monoclinic Cs2K2Na4TeSe3 (space group Pm, no. 6)
functional: HSE
ΔE_mix vs. P21/m CsKNa2Te2 and P21/m CsKNa2Se2: 10.47 meV atom⁻¹

monoclinic Cs2K2Na4Te3Se (space group Pm, no. 6)
functional: HSE
ΔE_mix vs. P21/m CsKNa2Te2 and P21/m CsKNa2Se2: 10.05 meV atom⁻¹